Calculated properties

the gas-phase dissociative ionization e⁻ + GeCl3(NHMe) → GeCl3 + NHMe⁺ (rearranged) + 2 e⁻ by CCSD(T)//ωB97X-D3(BJ) (remark: not checked against measurements) => thermochemical threshold energy at 0 K 9.41 eV
SnH$_3$(N(SiMe3)2) + e⁻ → SnH$_3$ + [N(SiMe3)2]⁺ (rearranged) + 2 e⁻, gas phase, hmds: bis(trimethylsilyl)amido by r2SCAN-D4//ωB97X-D3(BJ) (remark: not checked against measurements) => thermochemical threshold energy at 0 K 8.88 eV
gas-phase dissociative ionization e⁻ + Cu(NMe2) → Cu + NMe2⁺ (rearranged) + 2 e⁻ by r2SCAN-D4//ωB97X-D3(BJ) (remark: not checked against measurements) => thermochemical threshold energy at 0 K 7.89 eV
the gas-phase dissociative ionization e⁻ + Co(CO)2(NO)(NMe3) → Co(CO)(NO)(NMe3) + CO⁺ + 2 e⁻ by ωB97M-V//ωB97X-D3(BJ) (remark: not checked against measurements; spin-contaminated) => thermochemical threshold energy at 0 K 15.27 eV
gas-phase electron-attachment dissociation of TeH[N(SiMe3)2] into TeH + [N(SiMe3)2]⁻, hmds: bis(trimethylsilyl)amido by ωB97M-V//ωB97X-D3(BJ) (remark: not checked against measurements) => thermochemical threshold energy at 0 K -0.33 eV
gas-phase dissociative ionization e⁻ + Zr(OMe)4(PH3) → Zr(OMe)4 + PH3⁺ + 2 e⁻ by ωB97M-V//ωB97X-D3(BJ) (remark: not checked against measurements) => thermochemical threshold energy at 0 K 9.92 eV
the gas-phase dissociative electron attachment e⁻ + Fe(CO)3(PF3) → Fe(CO)3 + PF3⁻ by PBE0-D3(BJ)//ωB97X-D3(BJ) (remark: not checked against measurements; a ground state's spin is unsure) => thermochemical threshold energy at 0 K 1.58 eV
gas-phase ion-pair production from MoCl$_5$(thf) by electron impact, giving MoCl$_4$(thf)⁺ + Cl⁻, thf: tetrahydrofuran by r2SCAN-D4//ωB97X-D3(BJ) (remark: not checked against measurements) => thermochemical threshold energy at 0 K 6.25 eV
gas-phase dissociative ionization e⁻ + Ru(OMe)3 → Ru(OMe)2 + OCH3⁺ (rearranged) + 2 e⁻ by CCSD(T)//ωB97X-D3(BJ) (remark: not checked against measurements) => thermochemical threshold energy at 0 K 10.05 eV
the gas-phase dissociative ionization e⁻ + PtF(acac) → Pt(acac)⁺ + F + 2 e⁻, acac: acetylacetonato by r2SCAN-D4//ωB97X-D3(BJ) (remark: not checked against measurements) => thermochemical threshold energy at 0 K 11.50 eV
Nb(SiH$_3$)Cl$_3$⁻ formation by electron attachment to gas-phase Nb(SiH$_3$)Cl$_4$ with loss of a neutral chlorine atom by CCSD(T)//ωB97X-D3(BJ) (remark: not checked against measurements) => thermochemical threshold energy at 0 K 0.76 eV
gas-phase dissociative ionization e⁻ + W(CO)4(PMe3) → W(CO)3(PMe3)⁺ + CO + 2 e⁻ by r2SCAN-D4//ωB97X-D3(BJ) (remark: not checked against measurements) => thermochemical threshold energy at 0 K 9.38 eV
gas-phase dissociative ionization e⁻ + Mn(OH)(hfac) → Mn(hfac)⁺ + OH + 2 e⁻, hfac: hexafluoroacetylacetonato by r2SCAN-D4//ωB97X-D3(BJ) (remark: not checked against measurements) => thermochemical threshold energy at 0 K 11.40 eV
gas-phase dissociative electron attachment e⁻ + Ni(OH)(dmap) → Ni(dmap)⁻ + OH, dmap: 1-dimethylamino-2-propoxo by PBE0-D3(BJ)//ωB97X-D3(BJ) (remark: not checked against measurements; a ground state's spin is unsure) => thermochemical threshold energy at 0 K 3.75 eV
gas-phase ion-pair formation e⁻ + TaCl3(OiPr)2 → TaCl2(OiPr)2⁺ + Cl⁻ + e⁻ by B2GP-PLYP-D3(BJ)//ωB97X-D3(BJ) (remark: not checked against measurements) => thermochemical threshold energy at 0 K 6.13 eV
the gas-phase dissociative electron attachment e⁻ + CoCp(SMe2) → Co(SMe2) + Cp⁻ by ωB97M-V//ωB97X-D3(BJ) (remark: not checked against measurements; a ground state's spin is unsure) => thermochemical threshold energy at 0 K 1.95 eV